DFT results

| Crystal | System | Method | Remark | CQ(⁴⁵Sc) [MHz] | Electric field gradient asymmetry parameter |
|---|---|---|---|---|---|
| aluminum nitride | complex formed by a substitutional zirconium impurity at the aluminum site and a substitutional scandium impurity at the aluminum site, charge 0, spin 1/2, about C1 symmetry, nucleus: Sc with 4 N at 2.05 to 2.10 Å, part of the defect, 3.02 Å from the atom with the most spin | HSE | not checked against measurements; the sign means little, as η is near 1 | 15.3 | 0.91 |